Simulation summary

compound	case	theory	shortest C–Ru bond length between adsorbate and surface [angstrom]	length of the longest C-C bond within the adsorbed species [angstrom]	maximum C–H bond distance in the adsorbate [angstrom]
CHCHCHC on O-precovered Ru(0001) (9.8 O/nm²)	A = 1.02 nm²	rev-vdW-DF2	1.94	1.44	1.10